[HSE] InGaZnO4 [P2/m], Al on Ga's site next to interstitial F, Ga and Zn ordered in rows, charge +2, spin 3/2, about C1 symmetry, nucleus: O with 1 Ga at 1.84 Å and 1 Al at 1.96 Å, 3.74 Å from the atom with the most spin: smallest-magnitude principal value of the ¹⁷O hyperfine tensor = 17.6 MHz, principal component of A(¹⁷O) with the second-largest magnitude = 17.7 MHz, ¹⁷O principal hyperfine coupling constant (largest in magnitude) = -85.6 MHz, A_iso^core(¹⁷O) = 29.5 MHz
[HSE] alpha-quartz SiO2 [P3221], C on O's site next to interstitial F, charge 0, spin 1/2, about C1 symmetry, nucleus: O with 2 Si at 1.61 Å, 2.86 Å from the atom with the most spin: smallest-magnitude principal value of the ¹⁷O hyperfine tensor = 0.01 MHz, principal component of A(¹⁷O) with the second-largest magnitude = -0.08 MHz, ¹⁷O principal hyperfine coupling constant (largest in magnitude) = -9.82 MHz, A_iso^core(¹⁷O) = 2.42 MHz
[HSE] bixbyite In2O3 [Ia-3], Co on In's site, charge +1, spin 1/2, on the In site with 6 O at a mean 2.18 Å, about S6 symmetry, nucleus: O with 4 In at 2.12 to 2.24 Å, 4.06 Å from the atom with the most spin, mean of 6 alike: smallest-magnitude principal value of the ¹⁷O hyperfine tensor = -0.61 MHz, principal component of A(¹⁷O) with the second-largest magnitude = -0.78 MHz, ¹⁷O principal hyperfine coupling constant (largest in magnitude) = -2.14 MHz, A_iso^core(¹⁷O) = 0.12 MHz
[HSE] alpha-Al2O3 [R-3c], Si on Al's site next to a vacancy of O, charge -2, spin 1/2, about C1 symmetry, nucleus: O with 3 Al at 1.76 to 1.83 Å, 2.74 Å from the atom with the most spin: smallest-magnitude principal value of the ¹⁷O hyperfine tensor = -50.1 MHz, principal component of A(¹⁷O) with the second-largest magnitude = -50.2 MHz, ¹⁷O principal hyperfine coupling constant (largest in magnitude) = -72.4 MHz, A_iso^core(¹⁷O) = 5.08 MHz
[HSE] rutile germanium(IV) oxide [P4_2/mnm, No. 136], nitrogen at the oxygen position, charge +2, spin 1/2, about C1 symmetry, nucleus: O with 3 Ge at 1.89 to 1.92 Å, 2.34 Å from the atom with the most spin (remark: this charge is never the stable one): smallest-magnitude principal value of the ¹⁷O hyperfine tensor = 2.21 MHz, principal component of A(¹⁷O) with the second-largest magnitude = 3.75 MHz, ¹⁷O principal hyperfine coupling constant (largest in magnitude) = -41.6 MHz, A_iso^core(¹⁷O) = 12.0 MHz
[HSE] monoclinic hafnium(IV) oxide, aluminum at the hafnium position, charge +1, spin 1, about C1 symmetry, nucleus: O with 1 Al at 2.10 Å and 2 Hf at 2.25 to 2.36 Å, with the most spin (remark: a lower, rearranged state exists): smallest-magnitude principal value of the ¹⁷O hyperfine tensor = 32.4 MHz, principal component of A(¹⁷O) with the second-largest magnitude = 39.7 MHz, ¹⁷O principal hyperfine coupling constant (largest in magnitude) = -153 MHz, A_iso^core(¹⁷O) = 56.9 MHz
[HSE] wurtzite zinc monoxide [P6_3mc, No. 186], zinc-site vacancy, charge 0, spin 1, about Cs symmetry, nucleus: O with 4 Zn at 1.96 to 1.98 Å, 3.02 Å from the atom with the most spin, mean of 2 alike: smallest-magnitude principal value of the ¹⁷O hyperfine tensor = 0.84 MHz, principal component of A(¹⁷O) with the second-largest magnitude = 0.91 MHz, ¹⁷O principal hyperfine coupling constant (largest in magnitude) = -7.10 MHz, A_iso^core(¹⁷O) = 2.19 MHz
[HSE] rutile tin(IV) oxide [P4_2/mnm, No. 136], nitrogen at the oxygen position, charge +1, spin 1, about Cs symmetry, nucleus: O with 3 Sn at 2.07 to 2.08 Å, 2.73 Å from the atom with the most spin, mean of 2 alike (remark: this charge is never the stable one): smallest-magnitude principal value of the ¹⁷O hyperfine tensor = 0.49 MHz, principal component of A(¹⁷O) with the second-largest magnitude = 1.04 MHz, ¹⁷O principal hyperfine coupling constant (largest in magnitude) = -16.4 MHz, A_iso^core(¹⁷O) = 4.48 MHz